Computed values

- Pt in place of one Al atom 4.4 Å below the Al/Ir-terminated IrAl(110) surface: rev-vdW-DF2 height of Pt above the clean surface's top atoms -4.37 Å, displacement of Pt from the lattice site 0.02 Å, distance from Pt to the nearest Ir 2.64 Å, distance from Pt to the nearest Al 2.96 Å, Bader charge of Pt -0.41 e, largest displacement of a host atom 0.12 Å
- α-quartz O2Si, point defect Cr_Si, spin-polarized, total moment 3 μB at charge state -1 and 4 μB at charge state -2, not the lowest-energy structure but a metastable one at charge state -2: HISS (remark: such values missed their lab check) emission width at 0 K (hole capture at charge -2) 0.66 eV
- Pd2Si in P-62m, Si-rich by 0.2 at.%: r2SCAN + transition-state theory with r2SCAN vibrations (remark: this method missed its lab check on diffusion in compounds; the vibrations may not be converged with the k-points; the crystal distorts easily, so it may depend on the cell; may be far off, as the crystal is nearly unstable; a lower path may exist) log10 of the net-transport (not tracer) diffusivity of whole formula units in cm²/s at 100 °C (along c) -22.1, log10 of the net-transport (not tracer) diffusivity of whole formula units in cm²/s at 300 °C (along c) -15.3, log10 of the net-transport (not tracer) diffusivity of whole formula units in cm²/s at 400 °C (along c) -13.5, prefactor of the net-transport (not tracer) diffusivity of whole formula units (along c) 0.002 cm²/s
- gas-phase MoCl5 + Zn(C2H5)2 ligand-exchange product complex before dissociation into Mo(C2H5)Cl4 and Zn(C2H5)Cl, spin multiplicity 2: ωB97X-D3(BJ) Mo-Cl distance (bond that the reaction breaks) 2.52 Å, Mo-Cl Mayer bond order (bond that the reaction breaks) 0.70, Zn-C distance (bond that the reaction breaks) 4.24 Å, Zn-C Mayer bond order (bond that the reaction breaks) 0.00, Mo-C distance (bond that the reaction forms) 2.13 Å, Mo-C Mayer bond order (bond that the reaction forms) 0.99
- an isolated pair of neutral Ni and Zn atoms, lowest electronic state found, head-on collision, by centre-of-mass energy: scalar-relativistic ωB97M-V (remark: not checked against measurements) distance of closest approach (at 1000 eV) 0.538 Å, distance of closest approach (at 3000 eV) 0.3833 Å
- amorphous GaZnO_x (Ga/Zn = 2/1), Zn atom (neighbours O at 1.93, 1.93, 1.95 and 2.15 Å; nearest metal Zn at 3.02 Å), pristine, quenched model 2: DFT (r2SCAN) (remark: not checked against measurements; a learned potential made the glass) initial-state Zn 1s binding-energy shift (relative to its element's mean in the defect-free film) -0.07 eV
- free pair of neutral cesium and lead atoms, lowest-energy electronic solution found, interaction potential in units of the bare nucleus–nucleus Coulomb energy: scalar-relativistic r2SCAN (remark: not checked against measurements) screening function (0.9 Å apart) 0.00854, screening function (1 Å apart) 0.00607, screening function (1.1 Å apart) 0.00435
- bare Ru(0001) versus amorphous SiO2 with 4.1 OH per nm², initial uptake of RuO4 after the inhibitor hexafluoroacetylacetone (enol) (100 Pa; a layer with a one-molecule gap in each cell wherever it stays), precursor at 10 Pa: transition-state theory on rev-vdW-DF2//r2SCAN+rVV10 (no better than guessing on published processes) (remark: this method missed its lab check on sticking probabilities; first steps on ideal surfaces, not a film's selectivity; one patch of a glass that a learned potential made; the limits are for a further step that takes 1 s or no time; the slab has a lower form; this approach missed its lab check on selectivity; uptake on Ru(0001) may be too high) lower limit of log10 of the uptake rate on Ru(0001) over that on SiO2 (150 °C) 12.2, lower limit of log10 of the uptake rate on Ru(0001) over that on SiO2 (250 °C) 10.7, lower limit of log10 of the uptake rate on Ru(0001) over that on SiO2 (350 °C) 9.6, upper limit of log10 of the uptake rate on Ru(0001) over that on SiO2 (150 °C) 24.7, upper limit of log10 of the uptake rate on Ru(0001) over that on SiO2 (250 °C) 23.1, upper limit of log10 of the uptake rate on Ru(0001) over that on SiO2 (350 °C) 21.9
- the reaction Mo(C2H4)F4* → MoF4* + C2H4* on Mo(110): rev-vdW-DF2 (remark: the saddle has no imaginary mode on a rigid slab) Mo-C distance in the transition state (breaking bond) 3.53 Å, net Bader charge on the adsorbate in the transition state -2.17 e, zero-point correction to the forward barrier -0.05 eV
- gas-phase reaction Ga(OtBu) → Ga(OH) + Me2C=CH2: r2SCAN-D4//PBE0-D3(BJ) (remark: not checked against measurements) activation enthalpy at 298 K (one step) 231.9 kJ/mol
- TiN(111) with a full monolayer of O at the next-layer N lattice sites and 1/3 ML H bonded to O, butylphosphonic acid adsorbed, 0.93 nm² supercell: r2SCAN+rVV10 shortest distance from the molecule's O to the surface's H 1.42 Å, shortest distance from the molecule's H to the surface's O 1.58 Å, elongation of the molecule's most stretched O-H bond on adsorption 5 %, net Bader charge of the adsorbed molecule -0.02 e
- an O vacancy holding two H in amorphous In-Ga-Zn oxide (In:Ga:Zn = 5:1:6), mean over sites: HISS + transition-state theory with r2SCAN prefactors (remark: a learned potential made the glass; not checked against measurements; a larger cell would probably lower r2SCAN's barrier at some sites) log10 of the lowest-barrier hop's rate per second (charge 0, from two H on metals to one H on metal and a hydroxyl, at 100 °C) -5.9, log10 of the lowest-barrier hop's rate per second (charge 0, from two H on metals to one H on metal and a hydroxyl, at 250 °C) -0.4, log10 of the lowest-barrier hop's rate per second (charge 0, from two H on metals to one H on metal and a hydroxyl, at 400 °C) 2.7
- a-Ga2O3, Ga atom (bonded to 4 O; 3.86 Å from the defect) at an O vacancy (charge 0; the missing O was bonded to 3 Ga; nearest metals Ga at 1.1 Å, Ga at 1.7 Å, Ga at 2.6 Å, Ga at 3.1 Å and Ga at 3.5 Å): DFT (r2SCAN) (remark: such values missed their lab check; a learned potential made the glass) quadrupole coupling C_Q of ⁷¹Ga -13.5 MHz, field-gradient asymmetry η 0.50
- amorphous InGaZnO4 bearing 6.9 OH per nm², with adsorbed WCl5, molecular adsorption, coverage 0.86 nm⁻²: ωB97M-V//r2SCAN+rVV10 (remark: not checked against measurements; one small patch, and a learned potential made the glass; the surface is metastable, as it has a lower form; a bond of the surface opens) adsorption energy (negative if bound) -3.41 eV
- AlNi in Pm-3m, (401) slab, unreconstructed, vicinal to Al-terminated (100), most stable step-edge termination (PBEsol, mid-range chemical potentials), lowest-coordinated atom 8-fold Al, deficit of 0.5 Al atoms per period relative to bulk plus terraces: LDA on rescaled PBEsol geometries (remark: not checked against measurements) surface energy (chemical potentials midway between the pure elements' limits) 2.18 J/m2
- polar orthorhombic Hf0.5Zr0.5O2(001) thin film (space group Pca2_1) with cobalt-terminated CoSi2(001) top and bottom electrodes shorted together, 8 cation planes thick, ordered alloy, fluorite-type CoSi2 strained to fit the film, abrupt single-domain model, polarization counted from cubic fluorite, polarized from bottom to top, with one O vacancy in the outermost layer at the top interface, one per 53 Å², neutral cell: PBEsol with a finer k-mesh on r2SCAN+rVV10 geometries (remark: not checked against measurements; the electrode is strained by up to 5.1%) vacancy formation energy (relative to O2 at 0 K, uncorrected) 4.71 eV
- clean Ir(111), Pt atom (in C9H15Pt; bonded to 8 C) of the adsorbed product of the step Pt(MeCp)Me3 → C9H15Pt* + H* (Pt(MeCp)Me3 dissociates at a C-H bond of the ring's methyl), θ = 0.98 nm⁻²: r2SCAN ΔSCF on r2SCAN+rVV10 geometries (remark: not checked against measurements; the product may have lower forms; less sure for a transition metal in a compound) initial-state part of the Pt 4f7/2 shift (relative to Pt bonded to 8 C in gaseous Pt(MeCp)Me3, after adding the adsorbate-free surface's work function) 2.41 eV
- the coincidence interface of Rh(111) with Ti-terminated TiN(111), matched at 16:13 surface cells, rotated by 13.9°, TiN strained by -0.4% and -0.4%: r2SCAN+rVV10 (remark: not checked against measurements; an idealized interface) work of cleaving inside the Rh, leaving its interfacial layer attached 4.17 J/m²
- missing O atom with 2 H atoms added, near the boundary of amorphous HfO2 on amorphous SiO2, 0.3 Å from interface 1 on the amorphous HfO2 side: DFT (r2SCAN) (remark: one site in one model; a lower structure may be missing; not checked against measurements) binding energy (positive if bound) relative to 2 free H atoms (charge +2 before and after) 4.68 eV, binding energy (positive if bound) relative to 2 free H atoms (Fermi level at mid-gap of amorphous HfO2) 5.00 eV
- reaction Ti(N(CH3)2)2* + H* → Ti(N(CH3)2)* + HN(CH3)2* on Al-terminated Al3Ti(110): harmonic transition-state theory on optB88-vdW//rev-vdW-DF2 (remark: the same calculation in rev-vdW-DF2 missed its lab check on barriers; the program warned about an electronic state; the saddle is only one stage's, and another may be higher; DFT didn't follow the whole path) log10 of the backward rate constant in s⁻¹ (300 °C, per site at unit coverages) 8.1
- Ce-doped polar orthorhombic HfO2 (Pca2₁) with Ce on 6.25% of cation sites, εxx = εyy = -3% referred to the polar phase's (111) plane, this phase's own lowest-energy orientation, one SQS realization, Hf30Ce2O64: DFT (PBEsol) (remark: not checked against measurements) shortest edge of the pseudocubic cell 5.007 Å, middle edge of the pseudocubic cell 5.029 Å, longest edge of the pseudocubic cell 5.174 Å
- gas-phase reaction Si(CH3)3(OCH3) + SiH(OSiH3)3 → Si(CH3)3(Si(OSiH3)3) + CH3OH, second reactant: a molecular model of a hydride; surface modeled: silica: ωB97X-D3(BJ) Si-O distance (reacting bond in the first reactant) 1.66 Å, Si-O Mayer bond order (reacting bond in the first reactant) 1.12, Hirshfeld charge on the Si in the first reactant 0.43 e, H-Si distance (reacting bond in the second reactant) 1.47 Å, H-Si Mayer bond order (reacting bond in the second reactant) 0.97
- clean Ge(001)-(2×1), reaction SiH3Cl(g) → SiH2Cl* + H* (dissociative adsorption) at neighbouring atoms of two dimers in one row (bare Ge and bare Ge), 2.56 nm² surface cell: transition-state theory on rev-vdW-DF2//r2SCAN+rVV10 (remark: r2SCAN+rVV10 missed its lab check on barriers) log10 of the rate of crossing the barrier in s⁻¹ (from the gas at 1 Torr, per free site, 300 °C) -0.3, log10 of the rate of crossing the barrier in s⁻¹ (from the gas at 1 Torr, per free site, 400 °C) 0.0, log10 of the rate of crossing the barrier in s⁻¹ (from the gas at 1 Torr, per free site, 500 °C) 0.2, log10 of the rate constant of crossing the barrier in s⁻¹ (from the adsorbed state, 300 °C) 7.5, log10 of the rate constant of crossing the barrier in s⁻¹ (from the adsorbed state, 400 °C) 8.1, log10 of the rate constant of crossing the barrier in s⁻¹ (from the adsorbed state, 500 °C) 8.6
- hydroxylated m-HfO2(-111) with terminal and bridging OH coverages of 2.3 and 2.3 nm⁻², surface O atom (bonded to H and Hf, and to Mo of the adsorbate; accepting an H bond from O; 0.1 Å above the adsorbate-free surface's top heavy atom) beside intact adsorbed MoO2Cl2, θ = 0.76 nm⁻²: PBEsol ΔSCF on r2SCAN+rVV10 geometries (remark: its lab check passed, but had no case like this) core-level O 1s binding energy (from the vacuum level of the adsorbate-free surface, calibrated to one measured line) 536.83 eV, core-level O 1s binding-energy shift (relative to the substrate's own line) 1.48 eV
- PtO(acac) adsorbed on the Pt(111) surface, acac: acetylacetonate: rev-vdW-DF2 (remark: this method missed its lab check) formation energy (against Pt(s), CH4(g), H2O(g) and H2(g)) 6.57 eV
- the reaction SiF* + H* → HF* + Si* on Si-terminated NbSi2(10-12): r2SCAN+rVV10//rev-vdW-DF2 (remark: the same calculation in rev-vdW-DF2 missed its lab check) activation barrier from the separately adsorbed reactants 2.44 eV
- SiH3Cl adsorbed on the bare (0001) facet of Co, coverage 1.19 per nm², reacted: split into SiH2Cl (on Co) and H (on Co), 1 Si-H bond opened: r2SCAN+rVV10 net Bader charge on the adsorbate's original atoms -0.39 e, work function change on adsorption -0.20 eV, magnitude of the adsorbate's Hirshfeld spin moment 0.09 μB
- otherwise H-covered Si(001)-2×1, with one Sn atom in the nearest like top site that isn't bonded to the site, reaction SiHCl3(g) → SiHCl2* + Cl* (dissociative adsorption) at the two atoms of one dimer (bare Si and bare Si), 2.36 nm² cell: r2SCAN+rVV10 (remark: this method missed its lab check on barriers) activation barrier (from the adsorbed state) 0.17 eV, transition-state energy (relative to the separated reactants) -0.20 eV, reverse barrier 2.23 eV, overall barrier (largest rise from any state to a later one) 0.17 eV
- unsupported w-GaN(10-10) film (P6_3mc, 6 cation layers), 2×1 slab model with a 33 Å² cross section, 5 H2O added to each of its two faces: r2SCAN+rVV10 (remark: not checked against measurements) effective coordination number in cation layer 1 (counted from the surface, mean of both faces) 4.0, effective coordination number in cation layer 2 (counted from the surface, mean of both faces) 4.0, effective coordination number in cation layer 3 (counted from the surface, mean of both faces) 4.0
- fcc Cu(001) / 4 atomic planes of rock-salt TiN(001) / fcc Cu(001) junction, written from the bottom layer up, lattice-matched with 13:10:13 surface cells, strains up to 2.4%, close-packed rows misoriented by 15° at the lower interface and 15° at the upper: DFT (r2SCAN) (remark: an idealized interface) interlayer spacing (between the TiN and the upper Cu) 2.24 Å, shortest N-Cu distance (between the TiN and the upper Cu) 2.05 Å, shortest Ti-Cu distance (between the TiN and the upper Cu) 2.64 Å
- clean Cu(111), ordered monolayer of the sulfonic acid C12H26O3S (R-SO3H → RSO3* + ½ H2, R = dodecyl), 3.64 molecules/nm², 1 per cell: rev-vdW-DF2 number of gauche bonds in the tails 0 per cell, mean number of bonds to the surface 3 per molecule, mean bond length from the molecule's O to the surface's Cu 2.16 Å
- 2H-AlN, point defect V_Al, total magnetic moment 2 μB for q = -1 and 1 μB for q = -2: HISS + one-dimensional multiphonon theory with HSE06 coupling (remark: from an extrapolated curve; other routes probably dominate; such values missed their lab check badly, and real capture can be far faster) direct multiphonon capture cross-section at 300 K (hole capture at charge -2) 5.2e-22 cm²